DFT results

| crystal | symmetry | theory | result |
|---|---|---|---|
| strontium manganese hydride (SrMnH3) | P4/mmm, #123 | r2SCAN | ΔHf -0.3 eV per atom |
| sodium manganese oxide (NaMn2O4) | R3m, #160 | PBE | crystallographic density Dx 3.93 g/cc; cohesive energy Ec 4.79 eV per atom; electronic DOS g(EF) 0.42 per eV per atom |